Calculated properties

an O vacancy with added F near the interface of amorphous La2O3 on amorphous SiO2, 0.5 Å into the amorphous La2O3 from interface 1 | HSE06 (remark: one site in one model; includes a wider rearrangement of the stack; not checked against measurements) | E_b(F) at constant q = 0 (vs. free F atom, E_b > 0 means bound): 4.29 eV | detachment energy of fluorine as a free atom when the Fermi level lies at the conduction band edge of amorphous La2O3: 6.72 eV